DFT (r2SCAN) predicts that Ba2Si5N8 (space group Pmn2_1) (anion: N) has a hydrolysis energy (forming NH3) of -1.64 eV per H₂O. DFT (r2SCAN) predicts that TiSr4N4 (space group P-1) (anion: N) has a hydrolysis energy (forming NH3) of -4.12 eV per H₂O. DFT (r2SCAN) gives MgGa2GeN4 (space group I-42m) (anion: N) a hydrolysis energy (forming NH3) of -1.38 eV per H₂O. r2SCAN+rVV10 gives Hf2CN4 (space group P-3m1) (anion: N) a hydrolysis energy (forming NH3) of -1.46 eV per H₂O. DFT (r2SCAN) gives Zr4CN3 (space group R-3m) (anion: N) a hydrolysis energy (forming NH3) of -1.68 eV per H₂O. r2SCAN+rVV10 predicts that ZrUN2 (space group R-3m) (anion: N) has a hydrolysis energy (forming NH3) of -1.88 eV per H₂O. DFT (r2SCAN) predicts that GaTi8N4 (space group I4/m) (anion: N) has a hydrolysis energy (forming NH3) of -2.33 eV per H₂O. DFT (r2SCAN) predicts that MgHfN2 (space group I41/amd) (anion: N) has a hydrolysis energy (forming NH3) of -1.59 eV per H₂O. DFT (r2SCAN) gives Hf4N5 (space group I4/m) (anion: N) a hydrolysis energy (forming NH3) of -1.76 eV per H₂O. DFT (r2SCAN) gives InSc4N3 (space group P6_3/mmc) (anion: N) a hydrolysis energy (forming NH3) of -3.35 eV per H₂O.